Compound; Symmetry; Method; Effective hole mass in the layer plane [m_e]; Valence band DOS mass [m_e]; Effective density of states in the valence band at 300 K [cm^-3]; Valence-band separation Ev1 − Ev2 within the VBM spin channel [eV]; Absolute energy difference between the majority- and minority-spin VBMs [eV]
monoclinic F8Mn3; No. 9; r²SCAN+U+rVV10; 8.7; 9.7; 7.5e+20; 0.00; 2.50
NaNpCl6; C2/m; r²SCAN+rVV10; 6.6; 3.7; 1.8e+20; 0.36; 0.89
monoclinic Cl8Ga2Mn; No. 7; r²SCAN+U+rVV10; 11; 6.9; 4.5e+20; 0.00; 0.36